With TASK, we obtain for missing O atom with Se added, near the boundary of amorphous SiO2 on amorphous InGaZnO4 (0.8 Å into the amorphous InGaZnO4 from interface 1) (remark: one site in one model; shallow levels aren't counted; includes a wider rearrangement of the stack; a more oxidized form may be more stable) a preferred charge state for a Fermi level at the valence band top of amorphous InGaZnO4 of 4 e and a q at EF = E_CBM of amorphous InGaZnO4 of 0.00 e.